First-principles data

At the r²SCAN+rVV10 level, the reaction HF(g) → F(surface) + 1/2 H2(g) on Ru(0001) slab with a (2×2) O_hcp adlayer at ¼ ML and 11.9 added F adatoms per nm² (1.01 nm² cell) (remark: this method missed its lab check; a rebuilt layer, which a real surface needn't reach) shows a coverage-averaged reaction energy, 0 → this coverage of 0.00 eV.